| Compound | Space group | Theory | Remark | Formation energy [eV per atom] |
|---|---|---|---|---|
| tetragonal Ga5As4Sb | I-4m2 | PBEsol | - | -0.3 |
| La2Ru2Zn | Immm | HSE06 | doubtful: it includes the strain energy of another functional's geometry | -0.3 |
| tetragonal intermetallic Ru4CoAl5 | P4/mmm | PET-OMat-S (machine-learned potential) | - | -0.6 |
| cubic intermetallic YCo4Ga | F-43m | PBEsol | - | -0.2 |